DFT results

compound	space group	theory	remark	result	measured
monoclinic KBiTiO<sub>4</sub>	P2<sub>1</sub>/c	r2SCAN+rVV10	or more	maximum directional electron effective mass 50 m_0; largest principal effective mass of holes 50 m_0	-
14H-SiC	P3m1	r2SCAN	or more	maximum directional electron effective mass 50 m_0	SiC (α, P63mc): electron mass 0.6 m_e (averaged effective mass)